Ti2MnNa2Se6 (C2/m, no. 12); DFT-r2SCAN; electron effective mass m*: 1.50 m₀
Bi(NO3)3 (P21/c); r2SCAN+rVV10; electron effective mass m*: 6.50 m₀
RbSbP2S6 (P21, no. 4); r2SCAN+rVV10; electron effective mass m*: 2.50 m₀
BaMgCdBr6 (P-31c); r2SCAN+rVV10; electron effective mass m*: 0.47 m₀
Na2LiSb (P63/mmc); r2SCAN+rVV10; electron effective mass m*: 0.20 m₀
BeLuNaSe3 (Cmcm, no. 63); DFT-r2SCAN; electron effective mass m*: 0.53 m₀
VNaKO3 (C2/c, no. 15); r2SCAN+U; electron effective mass m*: 6.80 m₀
C17H12Cl2FeO (P-1); r2SCAN+rVV10; electron effective mass m*: 26.00 m₀
UBa3TlS6 (R-3c, no. 167); r2SCAN+rVV10; electron effective mass m*: 4.60 m₀
Np2Li3NaS6 (C2/m, no. 12); DFT-r2SCAN; electron effective mass m*: 29.00 m₀
C7H9BO3 (P21/c, no. 14); r2SCAN+rVV10; electron effective mass m*: 3.30 m₀
IrRh2Rb3Se6 (C2/m, no. 12); DFT-r2SCAN; electron effective mass m*: 0.38 m₀